## Nb₃B₂ (No. 127), (001)-plane biaxial strain: +1.2%
MACE-MPA-0 (machine-learned potential) results
cell volume per atom: 13.0 Å3/atom

## Sc₂Mn₂CSi₂ (No. 12), FM
r²SCAN results
unit cell dimension a: 10.23 Å
unit-cell parameter b: 3.615 Å
c-axis lattice parameter: 6.598 Å
density: 4.503 g cm⁻³
mean nearest-neighbour (NN) spacing: 2.129 Å
interaxial angle β in the conventional cell: 125.9 degrees

## tetragonal BaTiO₃ (No. 99)
r²SCAN results
unit cell dimension a: 3.981 Å
c-axis lattice parameter: 4.083 Å
density: 5.982 g cm⁻³
mean nearest-neighbour (NN) spacing: 2.095 Å
shortest O–X distance (X in the first shell): 1.844 Å
longest center-to-vertex distance in the O coordination polyhedron: 1.996 Å
measured: a = 4, c = 4.03 Å (tetragonal perovskite (E2_1)), density 6.08 g/cm³ (tetragonal, 293 K)

## LiVPtZn (F-43m), on the lattice of LiNbPtZn
N12 results
longitudinal wave speed c_L in a polycrystal: 4.330 km/s
polycrystalline transverse sound velocity: 2.490 km/s
Debye characteristic temperature from elastic data: 339.0 K

## In2B2As3Sb (Fmm2)
r²SCAN results
unit cell dimension a: 7.637 Å
unit-cell parameter b: 7.722 Å
c-axis lattice parameter: 11.75 Å
density: 5.728 g cm⁻³
mean nearest-neighbour (NN) spacing: 2.303 Å

## La₆CoSn₂ (No. 189), (0001)-plane biaxial strain: +0.75%
v2-sregTM results
electronic DOS in a window of about ±0.2 eV centered on the Fermi energy: 1.376 states/eV per atom

## MnTiVTe₄ (No. 8)
r²SCAN results
remark: not the ground state
net magnetization: 0.81 μ_B/atom

## Ag7Ge (Fm-3m)
PET-OMAD-S (machine-learned potential) results
G_Hill: 28.54 GPa
Hill-averaged Young's modulus: 78.81 GPa
elastic stiffness constant C11: 131.9 GPa
elastic stiffness constant C12: 98.95 GPa
elastic stiffness constant C44: 41.25 GPa
polycrystalline Poisson's ratio ν (Hill average): 0.381

## Pb₄SnSTe₄ (No. 139), -0.8% uniaxial strain parallel to [001]
GGA-PBEsol results
total energy per atom referenced to zero strain: 0.848 meV atom⁻¹
uniaxial stress (tension positive): -1.068 GPa

## WN (No. 186), (0001)-plane biaxial strain: +0.8%
GGA-PBEsol results
remark: doubtful
total energy per atom referenced to zero strain: 1.937 meV atom⁻¹

## Ti2Te3 (R-3)
GGA-PBEsol results
formation energy: -0.77 eV per atom

## PtNi₃Ge₂ (No. 187)
PBEsol+SOC results
electronic DOS in a window of about ±0.2 eV centered on the Fermi energy: 0.618 states/eV per atom

## GdCoC₂ (No. 9)
LDA+U results
net magnetization: 1.76 μ_B/atom

## CoPtPd₂Si₄ (No. 6)
MACE-MPA-0 (machine-learned potential) results
G_Hill: 68.40 GPa
Hill-averaged Young's modulus: 180.5 GPa
polycrystalline Poisson's ratio ν (Hill average): 0.319
longitudinal wave speed c_L in a polycrystal: 5.504 km/s
polycrystalline transverse sound velocity: 2.836 km/s
Debye characteristic temperature from elastic data: 391.0 K

## Ag3AlGa2S6 (P31c), +2.4% uniaxial strain along [11-20], other dimensions held
SG4 results
calculated minimum vertical band gap: 1.154 eV

## CrMoO6 (P4/mmm)
SevenNet-l3i5 (machine-learned potential) results
elastic stiffness constant C44: 33.80 GPa
polycrystalline Poisson's ratio ν (Hill average): 0.294
longitudinal wave speed c_L in a polycrystal: 8.239 km/s
polycrystalline transverse sound velocity: 4.448 km/s
Debye characteristic temperature from elastic data: 619.4 K